DFT results

| formula | symmetry | theory | remark | energy relative to the composition-weighted average of K2Cd2STe2 and K2Zn2STe2 in their C2/m forms [meV per atom] |
|---|---|---|---|---|
| CdZnK2STe2 | #8 | rev-vdW-DF2 | doubtful: it includes the strain energy of another functional's geometry | 6.364 |